Simulation summary

## WC (P-6m2), free-standing 1.28 nm thick (0001) film, 9 atomic layers, both faces W-terminated, with 6.8 N atoms/nm² adsorbed in an ordered layer on the top face
r2SCAN results
relaxed interlayer spacing (layers 1 and 2 from the top): 1.430 Å
relaxed interlayer spacing (layers 2 and 3 from the top): 1.410 Å
relaxed interlayer spacing (layers 3 and 4 from the top): 1.428 Å

## S-covered Cu(100) at a coverage of 3.9 S atoms/nm², starting from the clean surface, surface unit cell of 1.01 nm²
r2SCAN+rVV10 results
remark: from a provisional projection
mean ICOHP of the intact back bonds to Cu before the modification (surface Cu bonded to 1 S of the added atoms): -0.91 eV
mean ICOHP of the intact back bonds to Cu after the modification (surface Cu bonded to 1 S of the added atoms): -0.82 eV

## gaseous SiPh, name: phenylsilicon
binary-encounter-Bethe (BEB) theory on G0W0 levels//ωB97X-D3(BJ) results
remark: not checked against measurements
electron-impact ionization rate coefficient (Maxwellian electrons, kT = 2 eV): 1.3e-15 m³/s
electron-impact ionization rate coefficient (Maxwellian electrons, kT = 3 eV): 7.2e-15 m³/s
electron-impact ionization rate coefficient (Maxwellian electrons, kT = 5 eV): 3.5e-14 m³/s
electron-impact ionization rate coefficient (Maxwellian electrons, kT = 10 eV): 1.5e-13 m³/s

## hafnium zirconate (Pc), complex formed by a strontium-on-hafnium substitution and a fluorine-on-oxygen substitution (SrHf–FO), polar orthorhombic phase, Hf and Zr in alternate (001) planes, charge 0, spin 1/2, on the O site with 2 Hf and 1 Zr at a mean 2.11 Å, about C1 symmetry, nucleus: Sr with 1 F at 2.25 Å and 7 O at 2.31 to 3.13 Å, part of the defect, 4.67 Å from the atom with the most spin
DD-PBE0 on HSE06 geometries results
remark: this charge is never the stable one; the defect's images may have set the spin's place
quadrupole coupling eQVzz/h of ⁸⁷Sr: -21.5 MHz
net spin on the atom (in its Voronoi cell): 0.007 electrons

## a single Pt adatom on Ag(111) under 3% of biaxial compression
transition-state theory on PBEsol with r2SCAN+rVV10's prefactor results
remark: not checked against measurements; only a scale, as the barrier is under 3 kT
rate per path of hopping in the easiest direction (25 °C): 2.9e+11 s⁻¹
rate per path of hopping in the easiest direction (100 °C): 4e+11 s⁻¹
rate per path of hopping in the easiest direction (250 °C): 5.7e+11 s⁻¹
rate per path of hopping in the easiest direction (400 °C): 6.9e+11 s⁻¹

## platinum dialuminide (Fm-3m), indium-on-platinum substitution (InPt), chemical-potential range limited by precipitation of the pure elements or by vacancies forming spontaneously, without other compounds as competing phases
optB86b-vdW on r2SCAN geometries results
remark: not checked against measurements
solution energy (Pt-rich, In from bulk In): 3.13 eV
solution energy (Al-rich, In from bulk In): 0.48 eV

## tantalum disilicide (P6₂22), C40 structure, uniaxial tension along [10-10], all other stress components relaxed
r2SCAN results
volume change (at 1% tensile strain): 0.7 %
volume change (at 2.5% tensile strain): 1.7 %
volume change (at 5% tensile strain): 3.4 %
volume change (at 7.5% tensile strain): 5.0 %
volume change (at 10% tensile strain): 6.6 %
volume change (at 12.5% tensile strain): 8.2 %

## homogeneous gas reaction in which WOCl₄ and Ga(CH₃)₃ swap ligands to yield WO(CH₃)Cl₃ and Ga(CH₃)₂Cl
ωB97X-D3(BJ) results
W-Cl distance (reacting bond in the first reactant): 2.28 Å
W-Cl Mayer bond order (reacting bond in the first reactant): 1.10
Hirshfeld charge on the W in the first reactant: 0.69 e
Ga-C distance (reacting bond in the second reactant): 1.97 Å
Ga-C Mayer bond order (reacting bond in the second reactant): 1.03
Hirshfeld charge on the Ga in the second reactant: 0.52 e

## GaN(0001):F (3 F per 4 top Ga) + 1.0 HF nm⁻², surface unit cell of 1.05 nm²
r2SCAN+rVV10 results
remark: the polar slab has an unscreened field
number of broken back bonds in the cell: 0

## gas-phase protolysis Nb(N(CH₃)₂)5 + HCl → Nb(N(CH₃)₂)4Cl + HN(CH₃)₂
ωB97M-V//ωB97X-D3(BJ) results
remark: this method missed its lab check on transition metals' reaction enthalpies
reaction enthalpy at 298 K: -98.3 kJ/mol
Gibbs energy of reaction at 100 °C and 1 bar: -122.0 kJ/mol
Gibbs energy of reaction at 200 °C and 1 bar: -127.2 kJ/mol
Gibbs energy of reaction at 300 °C and 1 bar: -132.1 kJ/mol
Gibbs energy of reaction at 400 °C and 1 bar: -136.7 kJ/mol

## amorphous In-Zn mixed oxide with a molar In-to-Zn ratio of 2:1, O atom (bonded to 4 Zn; 2.75 Å from the defect) at interstitial H (charge +1; as a hydroxyl; nearest metals Zn at 2.4 Å, Zn at 2.5 Å, Zn at 2.5 Å, In at 2.8 Å and Zn at 2.9 Å)
LAK on r2SCAN geometries results
remark: such values missed their lab check; a learned potential made the glass
quadrupole coupling C_Q of ¹⁷O: -1.29 MHz

## dissociation of adsorbed SiH₃Cl into adsorbed SiH₃ and Cl on the Br-covered, Si-terminated NbSi₂(10-12) surface (6.5 Br nm⁻²), 1.53 nm² surface supercell
rev-vdW-DF2 results
remark: this method missed its lab check on clean surfaces' barriers; the surface itself rearranges; only an estimate, as no saddle converged; it binds differently on the clean surface
energy of the transition state less that on the clean surface, both relative to the gas: 1.43 eV

## amorphous In-Ga-Zn-O (In:Ga:Zn = 1:3:2), O atom (bonded to 3 Ga; 3.50 Å from the defect) at an O vacancy (charge +2; the missing O was bonded to 1 In, 2 Ga and 1 Zn; nearest metals In at 2.1 Å, Zn at 2.3 Å, Ga at 2.4 Å, Ga at 2.4 Å and In at 2.8 Å)
HSE06 on r2SCAN geometries results
remark: such values missed their lab check; a learned potential made the glass
quadrupole coupling C_Q of ¹⁷O: 4.99 MHz

## amorphous In-Ga-Zn-O (In:Ga:Zn = 1:3:6), O atom (bonded to 2 Ga and 2 Zn; 3.05 Å from the defect) at an O vacancy (charge +2; the missing O was bonded to 1 Ga and 3 Zn; nearest metals Zn at 1.7 Å, Ga at 2.3 Å, Ga at 2.6 Å, Zn at 2.8 Å and Zn at 2.8 Å)
HSE06 on r2SCAN geometries results
remark: such values missed their lab check; a learned potential made the glass; includes a lasting rearrangement of the glass; the sign means little, as η is near 1
quadrupole coupling C_Q of ¹⁷O: -1.82 MHz

## niobium mononitride (P-6m2), rhodium-on-nitrogen substitution (RhN), chemical-potential range limited by precipitation of the pure elements or by vacancies forming spontaneously, without other compounds as competing phases
r2SCAN results
remark: not checked against measurements
solution energy (Nb-rich, Rh from bulk Rh): 6.20 eV
solution energy (N-rich, Rh from bulk Rh): 8.86 eV

## diffusion of the pair of substitutional Si and a vacancy on Cu sites along the Σ5 (310)[001] symmetric tilt grain boundary in θ-CuAl2
RPBE results
remark: not checked against measurements; the defect's lowest form includes an antisite, and might come apart
segregation energy from the same defect in bulk CuAl2 (negative if bound): -0.39 eV

## dinickel silicide (Pnma), freestanding (010) thin film (t = 0.37 nm), thickness of 2 atomic planes
PBEsol on rescaled r2SCAN geometries results
density of states at the Fermi level: 0.957 states/(eV atom)

## pristine tungsten (110) substrate, C atom (in C6H6N; bonded to H and 2 C, and to W of the surface; C-C 1.46 to 1.47 Å, C-surface W 2.18 Å; one of 3 alike) of the adsorbed product of the step aniline → NHPh* + H* (aniline dissociates at a bond to H), surface coverage 0.88 nm⁻²
RPBE ΔSCF on r2SCAN+rVV10 geometries results
remark: not checked against measurements; the product may have lower forms
core-level C 1s binding-energy shift (relative to C bonded to H and 2 C in gaseous aniline, C-C 1.39 to 1.40 Å, after adding the adsorbate-free surface's work function): -1.13 eV

## silicon dioxide (P4₂/mnm), rutile-type, pulled along [001] with all other stress components at zero
r2SCAN results
distance between the Si-O neighbours that the load stretches most (at 12.5% tensile strain): 1.884 Å
distance between the Si-O neighbours that the load stretches most (at 15% tensile strain): 1.911 Å

## the reaction AlHI2* → AlHI* + I* on Al-terminated NiAl(100)
harmonic transition-state theory on optB88-vdW//rev-vdW-DF2 results
remark: the same calculation in rev-vdW-DF2 missed its lab check on barriers; the saddle has no imaginary mode on a rigid slab; an earlier saddle may be higher
log10 of the forward rate constant in s⁻¹ (200 °C): 12.5
log10 of the forward rate constant in s⁻¹ (300 °C): 12.5
log10 of the forward rate constant in s⁻¹ (400 °C): 12.5
log10 of the backward rate constant in s⁻¹ (300 °C, per site at unit coverages): 10.0
log10 of the reaction probability per collision from the gas (300 °C): 0.0

## ZrCl₄ adsorbate on the clean (100) surface of nickel, intact molecule, surface coverage 1.04 nm^-2
vdW-DF2 results
remark: the same calculation in r2SCAN+rVV10 missed its lab check
adsorption energy (negative if bound): -1.50 eV

## V diffusion in bulk hcp Ru
PBEsol results
remark: the same calculation in r2SCAN missed its lab check
migration barrier of the pair of substitutional V and a vacancy on Ru sites: 2.22 eV

## MeOH adsorbed on hydroxylated tetragonal SrTiO3(001), SrO-ended, with 3.3 OH that bridge two Sr and 3.3 lattice OH per nm², intact molecule, surface coverage 0.83 nm^-2
r2SCAN+rVV10 results
remark: not checked against measurements; the real surface's reconstruction is left out; the surface is metastable, as it has a lower form
adsorption energy (negative if bound): -1.09 eV

## hydroxylated α-Al₂O₃(0001) with a bridging OH density of 15.3 nm⁻², band of the O-H stretch of hydrogen-bonded OH bonded to two Al (one mode per cell) at the reacting site after the step O-H* + O-Hf(OH)3* → (O)2Hf(OH)2* + H2O (earlier: HfCl4 binds at O-H and loses Cl as HCl, then H2O replaces the grafted group's Cl with OH, releasing HCl (three times)), 1.4 nm² supercell
r2SCAN+rVV10 results
remark: the product may have lower forms
mean length of the stretching bonds: 0.976 Å
Cartesian force constant between the bond's two atoms (along the bond): 42.4 eV/Å²
hydrogen-bond length from H to O: 1.99 Å